Calculated properties

When BaMgMnF7 in P2_1/c, monoclinic is calculated with r²SCAN+U, the electron effective mass for density of states calculations is 7.1 m_0, the effective density of states in the conduction band at room temperature is 4.7e+20 cm⁻³, the energy offset of the next same-spin conduction band is 0.00 eV, the ΔE from CBM to opposite-spin CBM is 2.19 eV, the effective hole mass is 13 m_0 and the density of states effective mass of holes is 9.5 m_0.